Computed values

## La2CoTiO6 (Fm-3m, #225)
DFT-r2SCAN results
remark: not the ground state; doubtful: it includes the strain energy of another functional's geometry
formation energy per atom: -3.14 eV atom⁻¹

## ordered SnSe0.2Te0.8 (C2/m, #12)
PET-OMAD-S (machine-learned potential) results
formation energy per atom: -0.32 eV atom⁻¹